DFT results

Task: estimate the r2SCAN result for In$_3$B$_2$P$_4$Sb (R3m).
Answer: formation energy 0.07 eV per atom

Task: estimate the MACE-MPA-0 (machine-learned potential) result for SrAu$_2$In$_5$ (C2/m).
Answer: shear modulus (Hill average) 14.41 GPa, Young's modulus (Hill average) 39.26 GPa, Poisson's ratio (Hill average) 0.362, longitudinal speed of sound in a polycrystal 2.796 km/s, transverse speed of sound in a polycrystal 1.301 km/s and elastic Debye temperature 147.8 K

Task: estimate the BLYP result for ZrO (P$\bar{6}$2m) (in the unit cell of TiO).
Answer: density of states within about 0.2 eV of the Fermi level 0.052 states/eV per atom

Q: What does r2SCAN give for BaMoF6 (R-3) (remark: doubtful: the run may have ended in a false, metastable or unconverged electronic or spin state)?
A: The formation energy is -3.25 eV per atom.

Q: What does vdW-DF-cx give for ScAuTe$_2$ (R$\bar{3}$m)?
A: The volume is 31.4 Å³ per atom.

Task: estimate the r²SCAN+D3(BJ) result for HfTi$_4$S$_3$Se$_7$ (P3m1) (remark: without LO-TO splitting).
Answer: highest zone-center phonon frequency 352 cm⁻¹

Q: What does PBEsol give for Hf3Zn (P4/mmm)?
A: The resistivity at 300 K is 38.7 μΩ cm.

Q: What does SevenNet-0 (machine-learned potential) give for TaPtAl (F$\bar{4}$3m) (remark: without LO-TO splitting)?
A: The highest zone-center phonon frequency is 277 cm⁻¹.